An Al atom (bonded to 3 O at 1.78 to 1.82 Å and 1 Al at 2.58 Å; 1.8 Å from the defect's centre; 1.9 Å into the amorphous Al2O3 from the interface at the Ga face (0001) of GaN) at an O vacancy (charge 0; 2.7 Å into the amorphous Al2O3 from the interface at the Ga face (0001) of GaN) in a stack of GaN(0001) with an overlayer of Al₂O₃ was studied in HSE06 ΔSCF (remark: atoms' shifts narrowly missed their lab check; one small model of the interface; the glass has partly ordered; the frozen core made Al's shifts 12% off in test molecules), where its core-level Al 2p binding-energy shift (relative to the mean line inside the amorphous Al2O3 without the defect) equals -1.49 eV.

the electron-impact fragmentation of RhBr₄ gas into the cation RhBr₃⁺ and the atomic anion Br⁻ was studied in PBE0-D3(BJ)//ωB97X-D3(BJ) (remark: not checked against measurements; a ground state's spin is unsure), where its thermochemical threshold energy at 0 K equals 7.73 eV.

Within HSE06, a strontium-for-gallium substitution in wurtzite GaN [P6₃mc] (remark: not checked against measurements) is found to have a zero phonon line (electron capture at charge 0) of 2.53 eV, a relaxation energy (electron capture at charge 0) of 0.60 eV, a mean phonon energy (electron capture at charge 0) of 54 meV, a lower bound on the Huang Rhys factor (electron capture at charge 0) of 11.2, a classical barrier to nonradiative capture (electron capture at charge 0) of 1.54 eV and an emission peak if radiative (electron capture at charge 0) of 1.92 eV.

The reaction Mo(CO)6 → Mo(CO)5* + CO at a full inhibitor layer of (dimethylamino)dimethyl(octyl)silane (bound by SiMe2(nOct)(NMe2) + H* → SiC10H23* + C2H7N; 2.7 per nm²), less one molecule per cell, on non-crystalline Al₂O₃ with 7.2 surface OH groups per square nanometer (surface cell area 1.11 nm²) was studied in rev-vdW-DF2//r2SCAN+rVV10 (remark: not checked against measurements; an unconfirmed saddle; one patch of a glass that a learned potential made; the slab has a lower form), where its transition-state energy (relative to the separated reactants) equals 1.34 eV and its activation barrier (from the adsorbed state) equals 1.85 eV.